At the PBEsol+D3 level, a (10-10) slab of InAl2P2As [P63mc] (10.4 Å thick) shows an EA of 3.98 eV.

According to r²SCAN, Au4SiO4 [P42/n] (remark: doubtful: two programs disagree under PBEsol) has a ΔE_f of -0.87 eV per atom.